Simulation summary

c-elemental silicon, C-C pair (C_Si–C_i), charge 0, spin 1, about D2d symmetry, nucleus: Si with 4 Si at 2.35 to 2.36 Å, 7.22 Å from the atom with the most spin, mean of 8 alike by HSE (remark: the isotropic part lacks core polarization) -> ²⁹Si principal hyperfine coupling constant (smallest in magnitude) -2.91 MHz, intermediate-magnitude principal value of the ²⁹Si hyperfine tensor -3.05 MHz, silicon-29 hyperfine interaction along the principal axis of strongest coupling -3.88 MHz
4H-carborundum, substitutional Cu impurity at the Si site, 4H polytype, charge +1, spin 1, on the hexagonal site of Si, about C1 symmetry, nucleus: Si with 4 C at 1.86 to 1.89 Å, 1.86 Å from the atom with the most spin by HSE (remark: rough, as it's sensitive to the k-mesh; the isotropic part lacks core polarization) -> ²⁹Si principal hyperfine coupling constant (smallest in magnitude) 7.80 MHz, intermediate-magnitude principal value of the ²⁹Si hyperfine tensor 9.41 MHz, silicon-29 hyperfine interaction along the principal axis of strongest coupling 9.89 MHz